a-Ta$_2$O$_5$ (4.7 OH/nm²), reaction O-H* + Mo(C6H6)2 → O-Mo(C6H6)(C6H6·H)*, 1.27 nm² cell by r²SCAN+rVV10 (remark: one patch of a glass that a learned potential made; the slab has a lower form) => d_H-C (new bond, product state) 1.09 Å, d_Mo-O (new bond, product state) 2.13 Å
polar orthorhombic (Pca21) ZrO2 with Ta on 3.12% of the cation sites and N on 1.56% of the anion sites, stress-free, one quasi-random Zr31TaO63N cell by DFT-r2SCAN (remark: not checked against measurements) => bulk modulus K (VRH) 205 GPa, Hill average of the shear modulus, μ$_H$ 107 GPa
Cu in No. 225, randomly distributed H interstitials, 12.0 per 100 lattice sites by DFT-PBEsol => r.m.s. atomic displacement √⟨u²⟩ relative to the lattice sites 0.04 Å, largest principal strain against the perfect crystal at equal volume (in any cell, uncertain by up to 2 points) 0.5 %, average number of Cu neighbors per interstitial atom 6
single Ru adatom on a free-standing pristine GaS monolayer, where it lands by r²SCAN+rVV10 (remark: this method missed its lab check) => absolute out-of-plane displacement from the sheet mid-plane 3.85 Å
Zr$_5$CdPb$_3$ in No. 193, r2SCAN structure by LAK + Boltzmann transport with a constant mean free path (remark: not checked against measurements) => transverse orbital magnetoresistance ratio averaged over three axes for field times mean free path of 100 T nm 2.9 %, transverse orbital magnetoresistance ratio averaged over three axes for field times mean free path of 1000 T nm 77 %, orbital contribution to the longitudinal magnetoresistance at Bλ = 100 T nm, averaged over x, y and z 1.7 %, orbital contribution to the longitudinal magnetoresistance at Bλ = 1000 T nm, averaged over x, y and z 28 %
amorphous In-Ga-Zn oxide (In:Ga:Zn = 4:1:1), O atom (bonded to 3 In; 3.29 Å from the defect) at interstitial H (charge -1; as a hydroxyl; nearest metals Zn at 2.3 Å, In at 2.5 Å, In at 2.6 Å, In at 2.6 Å and In at 2.8 Å) by DFT-r2SCAN (remark: not checked against measurements; a learned potential made the glass; it may ionize in a larger cell; metals trap two of the electrons, and in HSE06 such forms are almost never as stable as charge +1; without the cell's charged background, about 0.2 eV higher per unit of positive charge; with the core hole its sign may differ) => initial-state chemical shift of the O 1s binding energy from its mean in the defect-free film -0.30 eV, initial-state oxygen 1s core-electron binding energy minus that of the same atom without the defect 0.11 eV
α-cristobalite SiO2(101) with 4.9 single silanols per nm², C atom (in CHCl3MoO2; bonded to H and 2 O) of the adsorbed product of the step O-MoCl4* + HCOOH → O-MoCl3(O2CH)* + HCl (earlier: MoCl5 binds at O-H and loses Cl as HCl), coverage 0.61 per nm² by r²SCAN ΔSCF on r²SCAN+rVV10 geometries (remark: its lab check passed, but had no case like this; the product may have lower forms; less sure, as electrons probably drifted into a level that the hole pulls down) => C 1s XPS binding energy referred to the vacuum level of the surface before adsorption and calibrated to a single measured peak 294.88 eV
P42/nmc tetragonal HfO$_2$, Er on 12.5% of cation sites, compensating O vacancies on 3.12% of O sites, stress-free, one quasi-random Hf28Er4O62 cell by DFT-HSE06 (remark: not checked against measurements; the tetragonal cell is distorted, and is tetragonal only on average) => shortest cell edge in the pseudocubic setting 5.111 Å, length of the middle pseudocubic axis 5.113 Å, longest pseudocubic lattice parameter 5.139 Å
rock-salt-structured MgO with Mg-site Sr substitution (2 in 16 f.u.), one quasi-random cell, stress-free, space group Fmmm, pseudocubic axes a ≤ b ≤ c by r²SCAN+rVV10 (remark: not checked against measurements) => cell length a 4.341 Å, b-axis length 4.341 Å, unit-cell dimension c 4.348 Å, volume per formula unit 20.48 Å3, largest deviation of α, β or γ from 90° 0.5 degrees
isolated neutral Nb–Hg atom pair, lowest electronic state found by scalar-relativistic r²SCAN => energy of the second-lowest electron configuration found relative to the lowest at r = 0.9 Å 0.05 eV, energy of the second-lowest electron configuration found relative to the lowest at r = 1 Å 0.24 eV, energy of the second-lowest electron configuration found relative to the lowest at r = 1.1 Å 0.38 eV, energy of the second-lowest electron configuration found relative to the lowest at r = 1.2 Å 0.43 eV, energy of the second-lowest electron configuration found relative to the lowest at r = 1.3 Å 0.62 eV, energy of the second-lowest electron configuration found relative to the lowest at r = 1.4 Å 0.93 eV
porous organosilicate glass (SiCOH) with two methyl groups to three Si (modelled as Si27C18O45H54), reaction Si-O + HF → Si-F + H-O of one molecule with one Si-O bond, at one 1.62 Å bond picked for a low transition state, with the attacked Si bonded to 3 O and 1 C, and the leaving O to 2 Si at an angle of 136° to the bond by rev-vdW-DF2 on r²SCAN+rVV10 geometries (remark: not checked against measurements; the glass is a bond-switching model) => insertion energy of the intact molecule from the gas phase to a site beside the bond in the empty glass -0.40 eV
ALD surface step MoF$_6$* + Si* → MoF$_5$* + SiF* on Mo(110) with 10.7 nm⁻² of preadsorbed Si, 1.12 nm² cell by r²SCAN+rVV10//rev-vdW-DF2 (remark: the same calculation in rev-vdW-DF2 missed its lab check on clean surfaces' barriers; the surface itself rearranges; an adsorbed state may be short-lived; only an estimate, as no saddle converged; further bonds break past the saddle) => activation barrier from reactants adsorbed at infinite separation 0.43 eV
H-covered Ru(0001) (θ = 1 ML, fcc sites), C atom (in C11H24HfN3, which has no bond to the surface; bonded to 3 H and N; 7.1 Å above the adsorbate-free surface's top heavy atom; one of 5 alike) of reacted HfCp(NMe2)3 (turned into C11H24HfN3 (with H from the slab, with no bond to the surface)), coverage 0.99 per nm² by RPBE ΔSCF on r²SCAN+rVV10 geometries (remark: its lab check passed, but had no case like this; other products may be lower; the hole is probably overscreened in this small cell; a charge-transfer final state, so the main line may lie higher) => carbon 1s electron binding energy below the Fermi level after calibration against a single experimental peak 287.07 eV
Si in No. 227, interstitial copper atom at a pure-edge Lomer dislocation, Burgers vector 1/2⟨110⟩, line along ⟨110⟩, glide plane (001), core structure: 5/7 ring, one defect per 15.4 Å of line by HSE06 on r²SCAN geometries (remark: the same calculation in r2SCAN missed its lab check; the crystal between the cell's cores is strongly sheared) => dislocation binding energy of the defect with charge +1, positive if attractive 0.22 eV, dislocation binding energy of the defect with charge 0, positive if attractive 0.54 eV, dislocation binding energy of the defect with charge -1, positive if attractive 0.88 eV
gas-phase reaction ZnMe(iBu) → ZnHMe + Me2C=CH2 by r²SCAN-D4//PBE0-D3(BJ) (remark: not checked against measurements) => ΔH(298 K) of reaction 88.7 kJ mol⁻¹
SiH-Si bond cleavage on model Si(100) (under the dimer of a Si9 cage, H caps, etchant: OH⁻, solvent: water), 3 further explicit waters, etchant at 1 mol/L, associative path by PBE0-D3(BJ)/SMD//B3LYP-D4 (remark: this method missed its lab check; the change with temperature is unreliable) => log10 k (Eyring, per bond, k in s⁻¹, 80 °C, 1 M etchant) 3.2